Simulation summary

According to r2SCAN, tetragonal AlPtLaGe$_2$ (No. 107) has a field gradient Vzz (Pt) of -6.25 ×10²¹ V/m² and a field gradient's asymmetry (Pt) of 0.00.

According to r2SCAN, orthorhombic Pd$_2$Ir$_2$La$_3$Si$_4$ (No. 71) has a field gradient Vzz (Ir) of -0.57 ×10²¹ V/m², a field gradient's asymmetry (Ir) of 0.19, a quadrupole coupling size (Ir) of 11.2 MHz and a highest NQR line (Ir) of 5.63 MHz.

At the r2SCAN level, cubic Al$_2$CuO$_4$ (No. 227) shows a Curie Weiss temperature of -6.5 K.

According to r²SCAN+U, triclinic MnVP$_2$O$_8$F$_2$ (No. 2) has a rms displacement at 298 K (F, a) of 0.104 Å, a rms displacement at 298 K (F, b) of 0.115 Å and a rms displacement at 298 K (F, c) of 0.107 Å.

According to r2SCAN, the 197Au Mössbauer resonance in orthorhombic Au$_2$CuLa$_3$ (No. 65) has a quadrupole splitting (Au) of 0.27 mm/s, a field gradient Vzz (Au) of 2.46 ×10²¹ V/m² and a field gradient's asymmetry (Au) of 0.33.

At the r²SCAN + SOC level, MgMnB4 (Pbam) shows a magnetic anisotropy constant of 0.038 MJ/m³.

According to r2SCAN, the fluorine-phosphorus pair (FO–PGe) in alpha-quartz GeO$_2$ (No. 152) (remark: F_O–P_Ge(0) has rearranged away from the named sites) has a transition level above valence band (+2/0) of 2.77 eV.

According to r²SCAN + SOC, CaMg3Ni8 (R3m) has a magnetic anisotropy constant of 0.079 MJ/m³ and a magnetic anisotropy energy of 0.0099 meV per magnetic atom.

At the r²SCAN with HSE06 band edges level, interstitial Si in La4SiO8 (Pnma) (in the growth that favours it most) (remark: further charges may be stable) shows a formation energy with Fermi level at valence band top (charge +1) of -0.10 eV.

At the r2SCAN level, TbPd2Si2 (No. 139) shows a lowest plasmon of 15.24 eV.

According to r2SCAN, tetragonal PtCoV$_2$H (No. 123) has a field gradient Vzz (Pt) of -5.32 ×10²¹ V/m² and a field gradient's asymmetry (Pt) of 0.31.

According to r²SCAN + SOC, monoclinic ZnSb$_2$ (No. 14) (remark: The undoped crystal's own electrons and holes change the coefficient by 10 μV/K or more up to 10¹⁸ per cm³ at 600 K and up to 10¹⁹ at 900 K, and the second set's often at heavier doping and lower temperature too. Those values hang on the gap, and on giving electrons and holes the same relaxation time. r2SCAN usually makes a gap too narrow. HSE06 gives these bands a gap of 0.80 eV) has a undoped Seebeck coefficient (900 K) of 21 μV/K.